Computed values

A C atom (bonded to 2 C and Si) of intact adsorbed SiPh(OMe)3 on hydroxylated monoclinic HfO2(-111), with 2.3 terminal OH and 2.3 bridging OH per nm² (coverage 0.76 per nm²) was studied in PBEsol ΔSCF on r2SCAN+rVV10 geometries (remark: not checked against measurements), where its core-level C 1s binding-energy shift (relative to C bonded to 2 C and Si in gaseous SiPh(OMe)3) equals -0.89 eV.

Within ωB97M-V/SMD//B3LYP-D4, the aqueous reaction HF + Si(OH)3(OSiF(OSi(OH)3)2) → Si(OH)4 + Si(OH)3(OSiF2(OSi(OH)3)) (in pure water, 1 M undissociated molecules, continuum solvation only) (remark: checked against only a few measurements; the continuum hydrates HF too weakly) is found to have a G(products) − G(reactants) at 25 °C of -15.2 kJ mol⁻¹ and a change in electronic energy on reaction of 5.0 kJ mol⁻¹.